Simulation summary

When a parallel bilayer of MoSi2N4 sliding from AbBcBbA BcCaCcB to AbBcBbA CaAbAaC stacking (under a vertical pressure of 4 GPa, sites lettered from the bottom, anions in capitals) is calculated with rev-vdW-DF2 (remark: not checked against measurements), the in-plane lattice parameter a constrained to the monolayer value is 2.903 Å, the electrostatic potential step change (top − bottom, in vacuum) is -510.2 mV, the switchable P_2D (half the absolute change in vertical dipole per area) is 2.259 pC/m, the maximum lateral force per unit area during interlayer sliding is 1026 MPa, the 2D elastic stiffness c11 (single layer) is 538.8 N/m and the 2D elastic stiffness c12 (single layer) is 154.8 N/m.
We ran r2SCAN+rVV10 on rescaled rev-vdW-DF2 geometries on Ni in place of one Si atom in the top plane of the Mo/Si-terminated tetragonal MoSi2(110) surface (remark: the same calculation in rev-vdW-DF2 missed its lab check on pure metals) and found that its substitutional formation energy referenced to ferromagnetic solid Ni and to solid Si is 0.33 eV and its segregation energy relative to the equivalent site 4.5 Å below the surface (negative if this site is favored) is -1.64 eV.
We ran r2SCAN meta-GGA on As replacing N at an edge-type threading dislocation with an a-type Burgers vector in gallium(III) nitride (space group P6₃mc) (Burgers vector 1/3⟨11-20⟩, line along [0001], glide plane (1-100), core structure: 8 ring, one defect per 10.4 Å of line) (remark: this method missed its lab check in Si; the clean core has a lower form, which was corrected for; the core shifts or is rebuilt, so it depends on the defects' spacing) and found that its defect–dislocation binding energy for q = 0, positive for attraction is 3.53 eV and its defect–dislocation binding energy for q = +1, positive for attraction is 4.37 eV.
We ran rev-vdW-DF2 on the band of the C-H stretch of CH3 bonded to N (the 2nd highest in wavenumber of 4 such; 4 modes per cell) at the reacting site after the step Ti(NMe2)4 → Ti(NMe2)3* + NMe2* on bare Ru(0001) (1.0 nm² cell) (remark: such values missed their lab check in r2SCAN+rVV10; the product may have lower forms) and found that its intensity-weighted average harmonic wavenumber is 2881 cm^-1.
We ran r2SCAN-D4//ωB97X-D3(BJ) on gaseous Cr(CO)4(NH3)⁺ (quartet, cation of: amminetetracarbonylchromium) (remark: a ground state's spin is unsure) and found that its Eel(doublet) − Eel(quartet) is -0.01 eV.
When the nitrogen vacancy with an added hydrogen atom near the interface of Al₂O₃ deposited on GaN(0001) (interface 1 (Al₂O₃ on Ga-polar GaN(0001)), 1.5 Å into the GaN) is calculated with HISS (remark: one site in one model; one charge is only metastable; includes a wider rearrangement of the stack; its depth differs with its charge; the same calculation in HSE06 missed its lab check), the defect transition level (0/-2) above EV of GaN is 4.08 eV and the defect transition level (-1/-2) above EV of GaN is 4.09 eV.
When Mn_Zn in wurtzite zinc(II) oxide (defect conc. 1E20/cm³, zero charge, 5 unpaired e⁻) is calculated with PBEsol (partly with r2SCAN force constants) + T-matrix and Boltzmann transport (remark: the same calculation in r2SCAN missed its lab check; leaves out scattering by the defect's spin or reorientation), the average phonon-defect scattering rate at 1.5 THz is 0.81 ns⁻¹, the average phonon-defect scattering rate at 2 THz is 3.4 ns⁻¹, the average phonon-defect scattering rate at 3 THz is 19 ns⁻¹ and the average phonon-defect scattering rate at 4 THz is 16 ns⁻¹.
When an O atom (bonded to 2 In and 1 Ga; 2.68 Å from the defect) at an O vacancy holding two H (charge 0; as two H on metals; the missing O was bonded to 2 In and 2 Ga; nearest metals Ga at 2.2 Å, In at 2.3 Å, In at 2.4 Å, Ga at 2.5 Å and In at 3.4 Å) in amorphous In-Ga-Zn-O (In:Ga:Zn = 2:3:1) is calculated with HSE06 on r2SCAN geometries (remark: such values missed their lab check; a learned potential made the glass), the ¹⁷O quadrupole coupling constant (C_Q) is 5.80 MHz.
We ran r2SCAN+rVV10 on Ca-doped wurtzite ZnS with Ca on 4.17% of cation sites (zero external stress, random alloy modelled by one Zn₄₆Ca₂S₄₈ SQS, no domain walls) (remark: not checked against measurements) and found that its e33 piezoelectric coefficient is 0.34 C/m2, its e31 piezoelectric coefficient is -0.20 C/m2, its e15 piezoelectric coefficient is -0.15 C/m2 and its clamped-film piezoelectric coefficient e31,f is -0.33 C/m2.
We ran r2SCAN+rVV10 on the reaction Si-O + HBr → Si-Br + H-O of one molecule with one Si-O bond in a-SiOCN (11 at.% H, Si₄₀O₄₀N₁₈C₁₀H₁₄ supercell) (for one representative 1.64 Å Si–O bond, attacked Si coordinated by 2 O and 2 C, leaving O by 2 Si, Si–O–Si angle 120°) (remark: the glass is a bond-switching model) and found that its zero-point shift in the energy of the molecular precursor state at the bond (free gas and empty glass as reference) is 0.07 eV and its ΔZPE of reaction (vs. free molecule + bare glass) is 0.16 eV.
We ran r2SCAN+rVV10 on the Na adatom on single-layer 1T-PtS₂ (remark: may depend on the cell and k-mesh) and found that its shortest distance to an S atom at the most stable adsorption site is 2.79 Å, its had at the global-minimum site (zero at the clean surface's outermost atom) is 1.94 Å, its Bader charge at the preferred adsorption site is 0.89 e and its adatom spin moment magnitude (Hirshfeld) at the preferred adsorption site is 0.01 μB.
We ran r2SCAN-D4//ωB97X-D3(BJ) on the gas-phase dissociation S(NHMe)(NEtMe) → S(NEtMe) + NHMe (remark: not checked against measurements) and found that its dissociation energy at 0 K is 1.98 eV.
When Os_Hf in hafnium diboride (space group P6/mmm) is calculated with r2SCAN meta-GGA, the QTAIM atomic charge q(Os) is 0.08 e, the Os site moment, m(Os) is 0 μB, the V_rel is -4.1 Å³, the d_min(Os-B) is 2.50 Å and the d_min(Os-Hf) is 3.13 Å.
We ran r2SCAN meta-GGA on a Zn atom (bonded to 4 O; 3.19 Å from the defect) at interstitial H (charge -1; as H on metal; nearest metals Ga at 1.7 Å, In at 1.9 Å, In at 2.3 Å, Zn at 3.2 Å and Ga at 3.5 Å) in amorphous In-Ga-Zn-O (In:Ga:Zn = 3:1:2) (remark: not checked against measurements; a learned potential made the glass; usually not the lowest form at this charge; without the cell's charged background, about 0.2 eV higher per unit of positive charge; with the core hole its sign may differ) and found that its Zn 1s XPS binding energy shift (initial-state approximation) referenced to the mean of all Zn sites in the defect-free film is 0.00 eV and its initial-state ΔBE(Zn 1s) vs. the same atom without the defect is -0.02 eV.
When Cu(dmap)2* → Cu(CH₃N(CH₃)CH₂CH(CH₂)O)(dmap)* + H*, θ-CuAl₂(001) (Al-terminated), 5.5 C₂H₅ nm⁻² precoverage (1.83 nm² cell, dmap: 1-dimethylamino-2-propoxide) is calculated with harmonic transition-state theory on RPBE//rev-vdW-DF2 (remark: the surface itself rearranges; the layer rearranges into a higher form than its reference, and a lower one may exist; may be too fast, as any rise to the separated fragments isn't counted), the log10 γ (reaction probability per gas-phase collision with the surface, no blocking by the layer, 300 °C) is -46.7.
When the transition state for the gas-phase ligand-exchange reaction InHCl₂ + SiH₄ → InH₂Cl + SiH₃Cl (singlet pathway) is calculated with ωB97X-D3(BJ), the abs(ν_imag) is 359 cm^-1, the bond length d_In–Si of the additional bond between the two reacting species is 3.10 Å, the Mayer bond order of the additional In–Si bond between the two reactants is 0.18 and the Hirshfeld charge of the first reactant fragment is 0.01 e.
When a missing oxygen atom with 2 added hydrogen atoms near the interface of HfO₂/SiO₂ on Si₀.₇₅Ge₀.₂₅(001) strained to the lattice of Si (interface 1: top Si₀.₇₅Ge₀.₂₅(001) face/a-SiO₂, site 1.3 Å into the SiO₂) is calculated with HISS (remark: one site in one model; shallow levels aren't counted), the stable charge state q for EF anywhere in the Si₀.₇₅Ge₀.₂₅ band gap is 0.00 e.
When OH adsorbed on the Ir(111) surface with 3.1 preadsorbed acetylacetonate ligands per nm² (1.61 nm² cell, acac: acetylacetonate) is calculated with r2SCAN+rVV10//rev-vdW-DF2 (remark: the same calculation in rev-vdW-DF2 missed its lab check on clean surfaces; the layer rearranges into a lower form than its reference; an adsorbed state may be short-lived; the layer has a lower arrangement that the search missed; the search may have missed a lower arrangement of the layer; the clean surface's cell may differ in width), the adsorption energy relative to that on the clean surface (positive = destabilized) is 0.00 eV.
We ran r2SCAN+rVV10 on the reaction Si-Si + HBr → Si-Br + H-Si of one molecule with one Si-Si bond in amorphous Si₄₀O₇₀ (SiOₓ, x = 1.75) (at the TS, representative 2.38 Å Si–Si bond, attacked Si with 3 O + 1 Si neighbours, leaving Si with 3 O + 1 Si neighbours at 107°, 108°, 118° to the bond) (remark: the glass is a bond-switching model; other bonds change too) and found that its net Bader charge of the silicon atom under attack is 3.00 e, its Bader effective charge of the departing Si atom is 2.86 e, its q_Bader(Br of the molecule) is -0.44 e and its AIM charge on the hydrogen atom being transferred is -0.53 e.
We ran r2SCAN ΔSCF on an O atom (neighbours In at 2.01 Å (which has 6 O), In at 2.12 Å (6 O), In at 2.16 Å (5 O); 2.68 Å from the defect) at interstitial H (charge -1; as H on metal; nearest metals In at 1.8 Å, Zn at 1.9 Å, In at 2.8 Å, Zn at 2.9 Å and In at 2.9 Å) in indium zinc oxide (amorphous, 5 In per 1 Zn) (remark: not checked against measurements; a learned potential made the glass; usually not the lowest form at this charge; without the cell's charged background, about 0.2 eV higher per unit of positive charge) and found that its O 1s chemical shift in binding energy, referenced to the average of all O sites in the defect-free film is -0.59 eV.
We ran LAK on r2SCAN geometries on a Ga atom (bonded to 5 O; 3.97 Å from the defect) at an O vacancy holding one H (charge -1; as H on metal; the missing O was bonded to 2 Ga and 1 Zn; nearest metals Ga at 1.7 Å, Zn at 1.9 Å, Ga at 2.5 Å, Zn at 3.2 Å and Ga at 3.3 Å) in amorphous In-Ga-Zn-O (In:Ga:Zn = 1:3:6) (remark: such values missed their lab check; a learned potential made the glass; it may ionize in a larger cell; metals trap two of the electrons, and in HSE06 such forms are almost never as stable as charge +1) and found that its ⁷¹Ga C_Q is -19.8 MHz.
We ran RPBE//rev-vdW-DF2 on cyclo-CH₂CH₂CH₂CH₂CH₂ adsorbed on the Al/Ru-terminated RuAl(110) surface (remark: the same calculation in rev-vdW-DF2 missed its lab check) and found that its chemisorption or physisorption energy (negative if bound) is 0.17 eV and its formation energy with CH₄(g) and H₂(g) as reference states is 4.28 eV.
When a Zn atom (with a share of the trapped electrons; neighbours O at 2.08, 2.11 and 2.17 Å; nearest metal Zn at 2.60 Å; 1.56 Å from the defect) at an O vacancy (charge 0; the missing O was bonded to 4 Zn; nearest metals Zn at 1.6 Å, Zn at 1.6 Å, Zn at 1.7 Å, Zn at 2.1 Å and Ga at 3.5 Å) in amorphous In-Ga-Zn-O (In:Ga:Zn = 5:1:6) is calculated with r2SCAN meta-GGA (remark: not checked against measurements; a learned potential made the glass; with the core hole its sign may differ), the Zn 1s XPS binding energy shift (initial-state approximation) referenced to the mean of all Zn sites in the defect-free film is 1.15 eV and the initial-state ΔBE(Zn 1s) vs. the same atom without the defect is 0.72 eV.
We ran rev-vdW-DF2 on Al(iPr-amd)(C₂H₅)₂ adsorbed on Al-terminated NiAl(100) (iPr-amd: N,N'-diisopropylacetamidinate) (remark: a bond is so stretched that an adsorbate may be little more than its pieces) and found that its internal Al-N bond length of the adsorbate is 2.03 Å.